First-principles data

formula, space group, functional, Nb 4d orbital occupancy per atom, normalized first moment of the occupied Nb 4d projected density of states about E_F [eV], Rh 4d orbital occupancy per atom, normalized first moment of the occupied Rh 4d projected density of states about E_F [eV]
NbRh, P4/mmm, r2SCAN, 4.1, -2.46, 8.2, -2.98